compound, space group, system, theory, remark, result
amorphous oxide with a metal composition of In:Ga:Zn = 3:1:1, -, "Zn atom (bonded to 4 O; 2.81 Å from the defect) at interstitial H (charge +1; as a hydroxyl; nearest metals Ga at 2.4 Å, In at 2.6 Å, In at 2.7 Å, Zn at 2.8 Å and In at 3.0 Å)", LAK on r2SCAN geometries, such values missed their lab check; a learned potential made the glass, zinc-67 quadrupolar coupling C_Q 12.1 MHz
glassy InGaZnO4, -, "O atom (bonded to 1 In and 3 Zn; 3.87 Å from the defect) at an O vacancy (charge +2; the missing O was bonded to 3 In; nearest metals In at 2.1 Å, In at 2.2 Å, In at 2.4 Å, Ga at 3.2 Å and In at 3.3 Å)", r²SCAN, such values missed their lab check; a learned potential made the glass, ¹⁷O quadrupolar coupling constant C_Q -2.53 MHz; quadrupolar asymmetry parameter η_Q 0.80
PtSi, "Pnma, orthorhombic", "isolated [100] wire in vacuum, 1.17 nm in diameter,, periodic Pt20Si20 cell of 40 atoms, current parallel to the wire at 300 K, weighted by atomic-sphere projections", r²SCAN, partly reconstructed from the ideal cut, proportion of the total ballistic conductance G_bal on atoms with reduced coordination 58.0 %
low-cristobalite SiO2(101) covered with OCH3 at an areal density of 4.9 nm⁻², -, "surface C atom (bonded to 3 H, and to O of the adsorbate; 0.7 Å above the adsorbate-free surface's top heavy atom) beside reacted H2O (split into CH4O (with CH3 from the slab, with no bond to the surface) and H (on O)), surface coverage 0.61 nm⁻²", PBEsol ΔSCF on r2SCAN+rVV10 geometries, "its lab check passed, but had no case like this; other products may be lower", binding energy E_b of the carbon 1s level with respect to the vacuum level of the surface without adsorbates (calibrated to one measured line) 291.19 eV
F-43m phase of GaSb with Si-for-Sb substitution at 6.25% of the Sb positions (doping level 1.1×10²¹ cm⁻³), -, "periodic dopant array, charge state q = 0, cell fixed to the undoped r2SCAN+rVV10 lattice, no SOC", LAK on r2SCAN geometries, the same calculation in HSE06 missed its lab check, "calculated ΔE_g (undoped host, same hole density, jellium background) -0.010 eV; shift of the absorption edge to higher energy in the dopant-free host with the same number of holes in jellium 0.694 eV; m*_h,opt of the undoped host at matched carrier density with jellium compensation 0.356 m_e; bare plasma energy of the undoped host with the same number of holes in jellium 2.06 eV"
GaN, -, "lithium-manganese pair (Li_{Ga}–Mn_{Ga}), charge 0, spin 1, about Cs symmetry, nucleus: N with 1 Mn at 1.71 Å, 2 Ga at 2.00 Å and 1 Li at 2.27 Å, 1.71 Å from the atom with the most spin", PBEsol on HSE06 geometries, -, isotropic part of the nitrogen-14 hyperfine tensor -1.14 MHz; ¹⁴N anisotropic hyperfine constant b (A∥ = a + 2b) -1.48 MHz; ¹⁴N nuclear quadrupole coupling constant 0.62 MHz; atomic spin population (Voronoi partitioning) 0.041 electrons
Si adatom on Pd(111), -, -, transition-state theory on r2SCAN+rVV10 with PBEsol's prefactor, this method missed its lab check on barriers; the slab's magnetism may be an artefact, hopping rate per path in the easiest direction at 25 °C 2.6e+08 s⁻¹; hopping rate per path in the easiest direction at 100 °C 1.9e+09 s⁻¹; hopping rate per path in the easiest direction at 250 °C 1.8e+10 s⁻¹; hopping rate per path in the easiest direction at 400 °C 6.5e+10 s⁻¹
(100) surface of β-ZrF4 with one ZrF4 unit added, -, "reaction Zr* + 4 F* + 4 HCOOH(g) → Zr(HCOO)4(g) + 4 HF(g) at the added Zr atom (originally bonded to 6 F), periodic surface cell, 1.54 nm² in area", ωB97M-V//r2SCAN+rVV10, r2SCAN+rVV10 missed its lab check on which materials etch, energy change of the overall reaction per etched atom 2.73 eV
non-crystalline In-Ga oxide of metal composition In:Ga = 2:1, -, "O atom (bonded to 4 In; 2.65 Å from the defect) at interstitial H (charge -1; as H on metal; nearest metals In at 1.8 Å, In at 1.9 Å, In at 2.9 Å, In at 3.0 Å and Ga at 3.7 Å)", r²SCAN, "not checked against measurements; a learned potential made the glass; usually not the lowest form at this charge; without the cell's charged background, about 0.2 eV higher per unit of positive charge; with the core hole its sign may differ", "initial-state ΔBE(O 1s) vs. the O mean in the defect-free film -0.23 eV; O 1s binding energy shift without final-state effects, relative to the same atom in the absence of the defect 0.04 eV"
hydroxylated wz-ZnO(0001) (5.6 μ-OH nm⁻²), -, "intact adsorbed Cl2, surface coverage 0.92 nm⁻²", r2SCAN on r2SCAN+rVV10 geometries, "the slab has an unscreened polarization field; partly dissociated, with a bond stretched by over 18%; at best metastable, as a reacted form is lower; a bond of the surface opens", ΔE_vac relative to the adsorbate-free surface 0.76 eV
amorphous oxide with a metal composition of In:Ga:Zn = 1:4:1, -, "H atom (of a hydroxyl; nearest O at 0.990 and 1.65 Å; its O has Ga at 1.97 Å (which has 5 O), Ga at 2.08 Å (5 O), Ga at 2.11 Å (5 O)) at interstitial H (charge -1; as a hydroxyl; nearest metals Ga at 2.3 Å, Ga at 2.5 Å, Ga at 2.5 Å, Ga at 2.6 Å and Ga at 2.7 Å)", r²SCAN, "such values missed their lab check, which had only other elements; a learned potential made the glass; it may ionize in a larger cell; metals trap two of the electrons, and in HSE06 such forms are almost never as stable as charge +1", ²H quadrupole coupling C_Q (eQV_zz/h) 0.207 MHz; quadrupolar asymmetry parameter η_Q 0.09
an N vacancy near the interface of Si4O5N2 on Si(001), -, "3.0 Å into the amorphous Si4O5N2 from interface 2, at a site bonded to 3 Si", HSE06, one site in one model; the defect moves or rebonds away from this site; its rebonding leaves an atom further out short of a bond; this method missed its lab check; includes rebonding, mass-weighted displacement ΔQ between charge states +1 and 0 10.8 amu^½ Å